[DFT (LDA)] Ag2Al2Cu (I4/mmm), same cell size and shape as Ag2CuIn2: DOS within ~0.2 eV of E_F = 0.374 states/eV per atom
[DFT-PBEsol] Al2As5In3 (R-3m): DOS within ~0.2 eV of E_F = 0.520 states/eV per atom
[DFT-r2SCAN] CrCo2PdN (P4/mmm): DOS within ~0.2 eV of E_F = 0.748 states/eV per atom, spin polarisation of the electronic states near the Fermi level = -15.32 %, largest single-site spin moment (m_max) = 2.761 μ_B
[MVS] WC-type NNb (P-6m2), under +4.5% shear between [11-20] and [1-100]: DOS within ~0.2 eV of E_F = 0.061 states/eV per atom
[optB88-vdW] Cu2PtSc2 (I4/mmm): DOS within ~0.2 eV of E_F = 0.406 states/eV per atom
[HISS] Hf6SnBi2 (P-62m), +1.5% uniaxial strain along [0001]: DOS within ~0.2 eV of E_F = 0.280 states/eV per atom
[DFT-HSE06] Cd4PbTe5 (R-3m), at 1.5 GPa (remark: doubtful): DOS within ~0.2 eV of E_F = 0.151 states/eV per atom
[AM05] V3Mo5 (P4/mmm): DOS within ~0.2 eV of E_F = 0.595 states/eV per atom
[DFT-r2SCAN] AgAlMg2 (P63/mmc): DOS within ~0.2 eV of E_F = 0.262 states/eV per atom
[DFT-PBEsol] GePbSn2 (I-42d), +0.75% uniaxial deformation along [001]: DOS within ~0.2 eV of E_F = 0.110 states/eV per atom, energy difference ΔE with respect to the unstrained lattice = 0.196 meV per atom, uniaxial tensile stress (negative in compression) = 0.287 GPa
[WC] C3OV6 (R3): DOS within ~0.2 eV of E_F = 0.530 states/eV per atom
[OFR2] SnV (I4/mmm): DOS within ~0.2 eV of E_F = 0.800 states/eV per atom, Fermi velocity averaged over the Fermi surface = 2.953 10⁵ m/s
[DFT-PBEsol] Bi2In (P6/mmm), +1.6% uniaxial deformation along [1-100]: DOS within ~0.2 eV of E_F = 0.501 states/eV per atom, Fermi velocity averaged over the Fermi surface = 10.32 10⁵ m/s, uniaxial tensile stress (negative in compression) = -0.020 GPa
[DFT-r2SCAN] Ni4Pd3 (I4/mmm), same cell size and shape as Ni4Ag3: DOS within ~0.2 eV of E_F = 0.865 states/eV per atom, spin polarisation of the electronic states near the Fermi level = -62.55 %, largest single-site spin moment (m_max) = 0.930 μ_B
[WC] NiPd3 (Cmmm): DOS within ~0.2 eV of E_F = 1.705 states/eV per atom, Fermi velocity averaged over the Fermi surface = 2.548 10⁵ m/s, spin polarisation of the electronic states near the Fermi level = -54.02 %, largest single-site spin moment (m_max) = 0.898 μ_B
[MGGAC] AgCo2Ru2 (I4mm), same cell size and shape as Ru2Co2Cu: DOS within ~0.2 eV of E_F = 0.843 states/eV per atom, spin polarisation of the electronic states near the Fermi level = -18.67 %, largest single-site spin moment (m_max) = 1.698 μ_B
[vdW-DF3-opt2] MoS5SeSn2 (P3m1): DOS within ~0.2 eV of E_F = 0.174 states/eV per atom
[WC] Hg4SnSe5 (R-3m), on the lattice of Pb4SnSe5 (remark: doubtful): DOS within ~0.2 eV of E_F = 0.340 states/eV per atom
[AM05+SOC] Pt5GaAs (P4/mmm): DOS within ~0.2 eV of E_F = 0.183 states/eV per atom
[r²SCAN-L] L12 Pd3V, -1% biaxial strain parallel to (001): DOS within ~0.2 eV of E_F = 0.973 states/eV per atom, spin polarisation of the electronic states near the Fermi level = 75.97 %, largest single-site spin moment (m_max) = 1.523 μ_B, energy difference ΔE with respect to the unstrained lattice = 1.791 meV per atom, average in-plane normal stress (+ tensile, − compressive) = -2.314 GPa
[DFT-HSE06] α-Ta2C (P-3m1), -4.5% biaxial strain in the (10-10) plane: DOS within ~0.2 eV of E_F = 0.131 states/eV per atom
[optB88-vdW] InIr2Sc (Fm-3m): DOS within ~0.2 eV of E_F = 0.266 states/eV per atom, Fermi velocity averaged over the Fermi surface = 3.787 10⁵ m/s
[optB86b-vdW] ZrTiFe2Ir2Ga2 (P-4m2): DOS within ~0.2 eV of E_F = 0.192 states/eV per atom
[DFT-r2SCAN] Fe3CoMn2 (C2/m), -0.8% biaxial strain in the (001) plane: DOS within ~0.2 eV of E_F = 1.303 states/eV per atom, spin polarisation of the electronic states near the Fermi level = -2.28 %, largest single-site spin moment (m_max) = 2.597 μ_B
[r²SCAN+D3(BJ)-ATM] Cu2Sn2Y (P4/nmm): DOS within ~0.2 eV of E_F = 0.294 states/eV per atom
[DFT-r2SCAN] CoGe3La (I4mm), -1% biaxial strain parallel to (001): DOS within ~0.2 eV of E_F = 0.341 states/eV per atom, energy difference ΔE with respect to the unstrained lattice = 2.565 meV per atom, average in-plane normal stress (+ tensile, − compressive) = -2.159 GPa
[r²SCAN+rVV10] CoSe2 (C2/m), external pressure of 3 GPa: DOS within ~0.2 eV of E_F = 0.279 states/eV per atom
[DFT (LDA)] Ag9Cu (P4/m): DOS within ~0.2 eV of E_F = 0.270 states/eV per atom
[DFT-PBEsol] AuBa2Ca (Pmmn): DOS within ~0.2 eV of E_F = 1.099 states/eV per atom
[rev-vdW-DF2] 1T-HfTe2, +1.6% uniaxial deformation along [11-20]: DOS within ~0.2 eV of E_F = 0.282 states/eV per atom, Fermi velocity averaged over the Fermi surface = 4.390 10⁵ m/s, energy difference ΔE with respect to the unstrained lattice = 1.501 meV per atom, uniaxial tensile stress (negative in compression) = 1.072 GPa
[SOGGA] AsPdSr (P-6m2) (remark: doubtful: the average over energy may be far from the value at the Fermi level itself, and can even change the other way): DOS within ~0.2 eV of E_F = 0.499 states/eV per atom
[DFT-PBEsol] Co4Sc3V (R-3m), same cell size and shape as Sc3VRu4: DOS within ~0.2 eV of E_F = 0.641 states/eV per atom, spin polarisation of the electronic states near the Fermi level = 41.99 %, largest single-site spin moment (m_max) = 0.821 μ_B